First-principles data

compound  symmetry  system  theory  result
CsK2Sb (potassium cesium antimonide)  Fm-3m, #225  antimony vacancy (V_Sb)  r²SCAN+rVV10 with HSE06 band edges  emission width at 300 K (electron capture at charge +2) 0.31 eV
Ba3Si2B6O16  P-1, #2  silicon-on-boron antisite (Si_B), crystallographic site 2i, (x, y, z) = (0.32, 0.76, 0.3)  r²SCAN with HSE06 band edges  emission width at 300 K (hole capture at charge -2) 0.75 eV